With DD-r²SCAN, we obtain for a complex of arsenic replacing silicon and aluminum replacing silicon in α-quartz SiO2 (No. 154) (net magnetization 1 μB (q = +1), 0 μB (q = 0)) (remark: such values missed their lab check) a vertical transition energy for radiative electron capture, initial charge state +1 of 6.63 eV, a vertical photoionisation energy for electron release from charge state 0 of 9.93 eV, a vertical transition energy for radiative hole capture, initial charge state 0 of 0.65 eV and a vertical optical ionization energy, hole to the valence band, initial charge state +1 of 3.95 eV. Calculations on Ta(NH2)I4 + NH3 → Ta(NH2)2I3 + HI (gas-phase protonolysis) with ωB97M-V//ωB97X-D3(BJ) (remark: this method missed its lab check on transition metals' reaction enthalpies) yield a molar reaction enthalpy ΔrH at T = 298 K of 18.8 kJ mol⁻¹, a molar Gibbs energy change on reaction at 100 °C and a pressure of 1 bar of 15.2 kJ mol⁻¹, a molar Gibbs energy change on reaction at 200 °C and a pressure of 1 bar of 13.4 kJ mol⁻¹, a molar Gibbs energy change on reaction at 300 °C and a pressure of 1 bar of 11.4 kJ mol⁻¹ and a molar Gibbs energy change on reaction at 400 °C and a pressure of 1 bar of 9.1 kJ mol⁻¹. With LDA, we obtain for m-ZrO2 (space group P21/c) with substitutional Sc at 3.12% of cation sites and H at 1.56% of anion sites (σ = 0, single SQS configuration, Zr31ScO63H) (remark: not checked against measurements) a mean electronic dielectric constant of 5.29. With one-shot HSE06 on r²SCAN+rVV10 orbitals and geometries, we obtain for a free-standing Hf0.5Zr0.5O2 slab (parent phase: monoclinic P21/c, orientation: (001), cation layers: 6) (alternate Hf and Zr planes, 2×1 cell, no passivation, 1 Sr for Hf and 1 V_O per 53 Å² of cell area, dopants just beneath the outermost cation layer of the face with the lower vacuum level before doping) (remark: not checked against measurements; includes a lasting rearrangement of the host; the k-mesh can miss a band edge) an IE at the face with the higher vacuum level in the undoped film of 8.86 eV, an IE at the face with the lower vacuum level in the undoped film of 7.93 eV, an electron affinity on the side that had the higher vacuum level in the undoped film of 3.37 eV, an EA on the side with the lower vacuum level before dopant incorporation of 2.45 eV and a calculated energy band gap (counting any surface states) of 5.5 eV. Calculations on a missing arsenic atom near the interface of Al0.25Ga0.75As coherently grown on GaAs(001) (interface 1, 3.5 Å into GaAs, 4×Ga coordination) with HISS (remark: one site in one model; a metastable level in HSE06; the defect moves or rebonds away from this site; not converged with the cell's size; the same calculation in HSE06 missed its lab check) yield an Et − Ev (-1/-2), GaAs of 1.26 eV and an Et − Ev (-2/-3), GaAs of 0.81 eV. Calculations on a complex of a carbon self-interstitial and a carbon antisite on the silicon site in 4H-SiC (No. 186) (4H host, nearly Cs-symmetric S = 1/2 center at the silicon k site, net charge -1) with r²SCAN on HSE06 geometries yield a spin population summed over all C atoms of 0.78 electrons and a spin population summed over all Si atoms of 0.22 electrons. With RPBE on r²SCAN geometries, we obtain for niobium replacing molybdenum in orthorhombic Mo2C (molybdenum carbide) (No. 60) (remark: not checked against measurements) a solution energy of Nb relative to bulk Nb and bulk Mo of -0.69 eV. Calculations on an ordered monolayer of the alkyne C14H26 (Si-H* + R-C≡CH → Si-CH=CHR*, R = dodecyl) on (110) face of Si with one Si–H bond per top-layer atom (coverage 3.19 molecules nm⁻², 2 per surface cell) with r²SCAN+rVV10 on rev-vdW-DF2 geometries (remark: this kind of calculation missed its lab check; such changes were mostly too negative) yield a Φ_coated − Φ_uncoated (step in E_vac at zero band bending) of -0.78 eV. With r2SCAN, we obtain for Cu on Zn's site next to N on O's site in wurtzite ZnO (P63mc) (charge 0, Cs symmetry, local vibrational mode: the only one, mainly a stretch of Cu-N) (remark: may lie within the host's longitudinal optical band) a kinetic energy distribution (KED) fraction for the N atom in the defect of 0.82, a fractional contribution to the mode kinetic energy from a Cu neighbour 1.84 Å away from the N of the defect of 0.08 and a polar angle θ of the displacement relative to c (defect N) of 65 °. Calculations on the BF* + H* -> HF* + B* step on the Ir(100) slab with harmonic transition-state theory on rev-vdW-DF2 (remark: this method missed its lab check on barriers) yield a log10 of the forward rate constant in site⁻¹ s⁻¹ at 200 °C and unit coverages of -7.6, a log10 of the forward rate constant in site⁻¹ s⁻¹ at 300 °C and unit coverages of -4.0, a log10 of the forward rate constant in site⁻¹ s⁻¹ at 400 °C and unit coverages of -1.5 and a 300 °C reverse rate constant per site at unit coverages, log10(k/s⁻¹) of 8.7. With LAK with a full core hole on r²SCAN geometries, we obtain for an O atom (neighbours Zn at 1.91 Å (which has 3 O), Zn at 2.07 Å (4 O), Zn at 2.14 Å (4 O), In at 2.14 Å (5 O); 2.35 Å from the defect) at an O vacancy (charge +2; the missing O was bonded to 1 In and 3 Zn; nearest metals Zn at 1.7 Å, Zn at 1.9 Å, Zn at 2.5 Å, In at 2.7 Å and Zn at 3.3 Å) in amorphous In-Zn mixed oxide with a molar In-to-Zn ratio of 1:5 (remark: such values missed their lab check; a learned potential made the glass; includes a lasting rearrangement of the glass) an O K-edge absorption onset shift relative to the same atom without the defect of 0.17 eV and a ΔE_centroid (O K-edge XAS, relative to the same atom without the defect) of -0.26 eV. With PBEsol, we obtain for cubic Ag (No. 225) (fully relaxed (001)[110] shear deformation) (remark: the same calculation in r2SCAN missed its lab check; in r2SCAN an instability sets in before the peak) an ideal shear strength (ISS) taken as the first peak in true stress of 5.55 GPa.